We ran r2SCAN on Au3 Ga4 Mg1 Y2 in P-4m2 and found that its worst-axis resistivity scaling figure of merit ρ0 × λ is 19.4 ×10⁻¹⁶ Ω m².
When Bi1 C2 In1 Ti4 in P-6m2 is calculated with r2SCAN, the worst-axis resistivity scaling figure of merit ρ0 × λ is 103 ×10⁻¹⁶ Ω m².
When Ag1 Hf1 Zn14 in Amm2 is calculated with r2SCAN, the worst-axis resistivity scaling figure of merit ρ0 × λ is 18.9 ×10⁻¹⁶ Ω m².
When HfTiSi2As2 in P4mm is calculated with r2SCAN, the worst-axis resistivity scaling figure of merit ρ0 × λ is 47.9 ×10⁻¹⁶ Ω m².